DFT results

## orthorhombic nickel(II) arsenate
r2SCAN+U results
bulk modulus: 151 GPa

## NiZnGeO₄ [P4₁22, tetragonal]
r2SCAN+U results
bulk modulus: 193 GPa

## Ba8Pt5 [Amm2]
r2SCAN+rVV10 results
bulk modulus: 34 GPa

## Cd₃Ba₄Li₂As₆ [Cmcm, orthorhombic]
r²SCAN results
bulk modulus: 45 GPa

## Ga₆Zr₅Sc₅ [Amm2, orthorhombic]
r²SCAN results
bulk modulus: 96 GPa

## Bi₁₄Te₁₃Se₈ [R3̄, rhombohedral]
r2SCAN+rVV10 results
bulk modulus: 30 GPa

## Rb₂SeCl₄ [I4/mmm, tetragonal]
r²SCAN results
bulk modulus: 12 GPa

## ordered Mg₀.₆Hg₀.₄Se [I4̄m2, tetragonal]
r²SCAN results
bulk modulus: 50 GPa

## PdV₂C [P6₃/mmc, hexagonal]
r²SCAN results
bulk modulus: 223 GPa

## InMg₂CuSe₄ [I4̄2m, tetragonal]
r²SCAN results
bulk modulus: 55 GPa

## Al4SbAs3 [P-43m]
GGA-PBEsol results
bulk modulus: 66 GPa

## Ca3WO6 [P21/c]
r2SCAN+U results
bulk modulus: 132 GPa

## Al₂NiHf₆ [P6̄2m, hexagonal]
r²SCAN results
bulk modulus: 126 GPa

## Co₅Si [Pmmn, orthorhombic]
r²SCAN results
bulk modulus: 192 GPa

## AlSrGe [P6̄m2, hexagonal]
r2SCAN+rVV10 results
bulk modulus: 53 GPa

## HgCuAgSiS₄ [I4̄, tetragonal]
r2SCAN+rVV10 results
bulk modulus: 76 GPa

## Lu₈Ge₃VO₂₀ [P1, triclinic]
r²SCAN results
bulk modulus: 82 GPa

## SnTi₂CaO₆ [Pmc2₁, orthorhombic]
r²SCAN results
bulk modulus: 122 GPa

## Cu₈LaBa₁₅O₂₄ [C2, monoclinic]
r2SCAN+U results
bulk modulus: 90 GPa

## Al10Si2O19 [Pm]
r²SCAN results
bulk modulus: 125 GPa
experimental value: Al5SiO9.5 (alloy, mullite, Pbam): bulk modulus = 171 GPa (single crystal, 298 K, derived from single-crystal elastic constants, Brillouin spectroscopy)

## SnGeS₃ [P2₁/c, monoclinic]
r2SCAN+rVV10 results
bulk modulus: 19 GPa

## thallium calcium chloride [Cmcm, orthorhombic]
r2SCAN+rVV10 results
bulk modulus: 29 GPa

## Mg₄EuLa [F4̄3m, cubic]
r2SCAN+rVV10 results
bulk modulus: 34 GPa

## Ta₃FeS₆ [P6₃22, hexagonal]
r²SCAN results
bulk modulus: 88 GPa

## Fe2VGa [Fm-3m]
LDA results
bulk modulus: 268 GPa

## BaB₂Se₆ [Cmce, orthorhombic]
r2SCAN+rVV10 results
bulk modulus: 31 GPa

## ScGeO [P4/nmm, tetragonal]
r²SCAN results
bulk modulus: 93 GPa

## lithium trisilicate [Pbcm, orthorhombic]
r²SCAN results
bulk modulus: 75 GPa

## BiSrLi [Pnma, orthorhombic]
r²SCAN results
bulk modulus: 32 GPa

## Mo₈ScY₇F₄₈ [R3̄, rhombohedral]
r2SCAN+U results
bulk modulus: 7 GPa

## Au₆MgSc₅ [Immm, orthorhombic]
r2SCAN+rVV10 results
bulk modulus: 111 GPa

## ZrCu2Zn9 [I41/amd]
r²SCAN results
bulk modulus: 119 GPa